Calculated properties

Compound  Symmetry  Case  Theory  Remark  Result
Ta4Zr  I4/m, tetragonal  -  LAK  -  density of states N(E) averaged over approximately EF ± 0.2 eV 1.254 states/eV per atom
Ba2CdAuZn4  Pm, monoclinic  -  r2SCAN meta-GGA  -  density of states N(E) averaged over approximately EF ± 0.2 eV 0.621 states/eV per atom
Nb8Re  I4/mmm, tetragonal  -  DFT (PBEsol)  -  density of states N(E) averaged over approximately EF ± 0.2 eV 1.091 states/eV per atom; arithmetic mean of the Voigt and Reuss shear moduli 38.94 GPa; E_VRH 109.7 GPa; C11 292.3 GPa; C12 143.3 GPa; C13 159.8 GPa
TaVW2  Fm-3m, cubic  -  DFT (PBEsol)  -  density of states N(E) averaged over approximately EF ± 0.2 eV 0.769 states/eV per atom; ⟨vF⟩ 6.061 10⁵ m/s; arithmetic mean of the Voigt and Reuss shear moduli 69.28 GPa; E_VRH 191.0 GPa; C11 383.0 GPa; C12 200.8 GPa
IrRu5  Cmmm  -2% biaxial strain in the (001) plane  DFT (PBEsol)  -  density of states N(E) averaged over approximately EF ± 0.2 eV 0.953 states/eV per atom; energy relative to the unstrained structure 21.96 meV atom⁻¹; average in-plane stress (σxx + σyy)/2 (tensile > 0) -12.84 GPa
Ga2B3NAs4  R3m, rhombohedral  -  r2SCAN-L  -  density of states N(E) averaged over approximately EF ± 0.2 eV 0.068 states/eV per atom
IrRu  I41/amd  -  OFR2  -  density of states N(E) averaged over approximately EF ± 0.2 eV 0.903 states/eV per atom; ⟨vF⟩ 6.572 10⁵ m/s
PtAgCuAl  Pmmm  -  OFR2  -  density of states N(E) averaged over approximately EF ± 0.2 eV 0.374 states/eV per atom; ⟨vF⟩ 6.992 10⁵ m/s
CoCu3Al4  P4/mmm, tetragonal  -  optB88-vdW  -  density of states N(E) averaged over approximately EF ± 0.2 eV 0.326 states/eV per atom; spin polarization near the Fermi level -11.92 %; maximum local spin moment 0.275 μB
Ti3Au  P4/mmm, tetragonal  -  DFT (PBEsol)  -  density of states N(E) averaged over approximately EF ± 0.2 eV 1.015 states/eV per atom; ⟨vF⟩ 1.995 10⁵ m/s
CoNi4  R-3m, rhombohedral  +1.2% axial strain in the [0001] direction  r2SCAN-L  -  density of states N(E) averaged over approximately EF ± 0.2 eV 1.216 states/eV per atom; spin polarization near the Fermi level -74.69 %; maximum local spin moment 1.740 μB
L12 TiPd3  -  (111)-plane biaxial strain: +2.4%, cell clamped out of plane  r2SCAN meta-GGA  doubtful: the average over energy may be far from the value at the Fermi level itself, and can even change the other way  density of states N(E) averaged over approximately EF ± 0.2 eV 0.589 states/eV per atom; ⟨vF⟩ 2.106 10⁵ m/s